First-principles data

| crystal | space group | system | expt. | functional | calculated band gap [eV] |
|---|---|---|---|---|---|
| tetragonal AsGa3P2 | I-4m2, No. 119 | - | - | HSE06@PBE | 2.10 |
| β-Li3Sb | - | +1.6% (001) biaxial strain | unstrained Li3Sb (β, Fm-3m): band gap = 1.25 eV | r2SCAN meta-GGA | 1.04 |
| LuAuGe | P63mc | +3% biaxial strain in the (0001) plane | - | GGA-PBEsol | 0.00 |
| Ca3NSb | Pm-3m | +1.2% uniaxial strain along [001] | - | HSE06 hybrid DFT | 1.09 |
| InGa2AlP4 | P-42m | - | - | GGA-PBEsol | 1.37 |
| tetragonal HgI4Na2 | P-42m, No. 111 | in the unit cell of Ag2HgI4 | - | GGA-PBEsol | 1.63 |
| trigonal Ag2CuTi | P3m1, No. 156 | - | - | rev-vdW-DF2 | 0.00 |
| trigonal MgSSeZn | P3m1, No. 156 | -1.5% equibiaxial strain in (0001), other strain components zero | - | GGA-PBE | 1.83 |
| cubic K5Na3O4 | P-43m, No. 215 | - | - | GGA-PBEsol | 1.71 |
| alpha-BeO4S | - | +2.4% equibiaxial strain in (001), other strain components zero | - | HSE06@PBE | 8.89 |
| trigonal CuS2Sb | P3m1, No. 156 | - | CuS2Sb (Pnma): band gap = 1.5 eV | GW (G0W0 from PBEsol) | 0.30 |
| NbV | Pm-3m | - | - | r2SCAN meta-GGA | 0.00 |